First-principles data

copper zinc tin sulfide (Cu2ZnSnS4) [I-42m], Zn-site Nb (Nb_Zn), sublattice concentration 1/4 by vdW-DF2 -> computed HOMO-LUMO gap 0.000 eV
Al2AsSb [Pmc21], (010) surface, 7.2 Å film by PBEsol -> conduction band minimum below the vacuum level 4.13 eV